We ran rVV10 on PbZnTe2 in R3m, No. 160 (ε_biax = +1% in the (0001) plane) and found that its volume per atom is 36.1 Å³ per atom.